Calculated properties

amorphous InGaZnO4, In atom (with a share of the trapped electrons; neighbours O at 2.10, 2.12, 2.18 and 2.34 Å; nearest metal In at 2.93 Å; 1.58 Å from the defect) at an O vacancy with one H 4.2 Å away (charge -1; as H on metal; the missing O was bonded to 2 In, 1 Ga and 1 Zn; the metals nearest to the vacant site are In at 1.6 Å, In at 2.0 Å, Zn at 2.2 Å, Ga at 3.3 Å and Ga at 3.4 Å); r²SCAN (remark: not checked against measurements; a learned potential made the glass; metals trap two of the electrons, and in HSE06 such forms are almost never as stable as charge +1; without the cell's charged background, about 0.2 eV higher per unit of positive charge; with the core hole its sign may differ); In 1s binding energy shift without final-state effects, relative to the In average in the defect-free film 0.06 eV; In 1s BE shift (initial state only, same atom, defective minus pristine) 0.30 eV
amorphous InGaO_x (In/Ga = 3/1), In atom (bonded to 5 O; 2.94 Å from the defect) at an O vacancy holding two H (charge +2; as one H on metal and a hydroxyl; the missing O was bonded to 3 In and 1 Ga; nearest metals Ga at 2.0 Å, In at 2.1 Å, In at 2.2 Å, In at 2.4 Å and In at 3.6 Å); r²SCAN (remark: not checked against measurements; a learned potential made the glass; without the cell's charged background, about 0.2 eV higher per unit of positive charge; with the core hole its sign may differ); In 1s binding energy shift without final-state effects, relative to the In average in the defect-free film 0.12 eV; In 1s BE shift (initial state only, same atom, defective minus pristine) 0.23 eV